Simulation summary

| compound | space group | system | functional | remark | surface energy [J/m2] |
|---|---|---|---|---|---|
| AlGe$_8$As | No. 160 | (01$\bar{1}$8) surface plane | r2SCAN+rVV10 | may be polar | 1.3 |
| Si$_5$C$_2$N$_4$ | No. 157 | (10$\bar{1}$0) surface plane | DFT-r2SCAN | - | 2.8 |
| Zn(NO$_2$)F$_3$ | No. 176 | (12$\bar{3}$0) surface plane | r2SCAN+rVV10 | perhaps lowered by a distortion | 0.3 |
| Mg$_7$SiN$_6$ | No. 72 | (112) surface plane | DFT-r2SCAN | may be polar | 1.8 |
| FeAlN2 | Pna21 | (100) surface | DFT-r2SCAN | - | 1.9 |
| BaPt$_3$Zn$_2$ | No. 65 | (100) surface plane | r2SCAN+rVV10 | - | 1.4 |
| Al$_5$BO$_5$ | No. 143 | (10$\bar{1}$2) surface plane | DFT-r2SCAN | may be polar | 1.7 |
| AgGaGeSe$_4$ | No. 82 | (114) surface plane | r2SCAN+rVV10 | - | 0.6 |
| Li$_2$Cd$_3$SiTe$_6$ | No. 1 | (010) surface plane | DFT-r2SCAN | perhaps lowered by a distortion | 0.3 |
| LiBiSe$_2$ | No. 227 | (100) surface plane | r2SCAN+rVV10 | - | 0.4 |
| Mg2SnN | Pbcm | (010) surface | DFT-r2SCAN | perhaps lowered by a distortion | 0.8 |
| CaPt$_2$SnO$_6$ | No. 10 | (11$\bar{1}$) surface plane | DFT-r2SCAN | - | 1.1 |
| Ba$_2$SrO$_3$ | No. 71 | (103) surface plane | DFT-r2SCAN | - | 0.5 |
| Cd7SiAs6 | P213 | (111) surface | r2SCAN+rVV10 | - | 0.6 |
| GeSbTe | No. 164 | (0001) surface plane | r2SCAN+rVV10 | - | 0.2 |
| KAuH$_3$ | No. 139 | (100) surface plane | r2SCAN+rVV10 | - | 0.3 |
| Mg$_2$InSbN$_4$ | No. 121 | (213) surface plane | DFT-r2SCAN | may be polar | 1.8 |
| TaGe$_2$P$_4$ | No. 160 | (0001) surface plane | r2SCAN+D4 | - | 0.1 |
| ErMg2SeS2 | P-3m1 | (10-12) surface | DFT-r2SCAN | - | 0.5 |
| hydrogen fluoride | No. 36 | (130) surface plane | r2SCAN+rVV10 | - | 0.2 |
| Zr$_3$TaN$_4$ | No. 221 | (310) surface plane | DFT-r2SCAN | - | 1.9 |
| CaNd$_3$Te$_4$ | No. 166 | (01$\bar{1}$5) surface plane | DFT-r2SCAN | - | 0.5 |
| CdZnO$_2$ | No. 156 | (10$\bar{1}$1) surface plane | DFT-r2SCAN | may be polar | 0.8 |
| Cu$_7$Al | No. 225 | (331) surface plane | DFT-r2SCAN | - | 1.8 |
| RbTeO$_3$ | No. 225 | (100) surface plane | DFT-r2SCAN | may be polar | 0.3 |
| FeNi2Pt | Cmcm | (010) surface | DFT-r2SCAN | - | 2.2 |
| discandium trisulfide | No. 176 | (21$\bar{3}$0) surface plane | DFT-r2SCAN | - | 0.6 |
| Ta$_7$Sb | No. 210 | (211) surface plane | DFT-r2SCAN | - | 2.4 |
| AlBe2AgTe4(110) surface | I-42m | - | DFT-r2SCAN | - | 0.3 |
| PbAs$_2$Te$_4$ | No. 62 | (001) surface plane | r2SCAN+rVV10 | - | 0.2 |
| Tl$_2$LuSc$_5$Te$_{10}$ | No. 12 | (10$\bar{1}$) surface plane | DFT-r2SCAN | - | 0.3 |
| half-Heusler ScPtSb | - | (110) surface plane | DFT-r2SCAN | - | 1.4 |